Simulation summary

Task: estimate the transition-state theory on optB88-vdW//r2SCAN+rVV10 (no better than guessing on published processes) result for the initial uptake of HfI4 with no inhibitor on clean Cu(111) compared with amorphous HfO2 with an OH density of 6.7 nm⁻² (precursor at 10 Pa) (remark: r2SCAN+rVV10 missed its lab check on sticking probabilities; first steps on ideal surfaces, not a film's selectivity; one patch of a glass that a learned potential made; this approach missed its lab check on selectivity; uptake on Cu(111) may be too high; uptake on HfO2 may be too high).
Answer: log10 of the uptake rate on Cu(111) over that on HfO2 (150 °C) 0.0, log10 of the uptake rate on Cu(111) over that on HfO2 (250 °C) 0.0 and log10 of the uptake rate on Cu(111) over that on HfO2 (350 °C) -0.8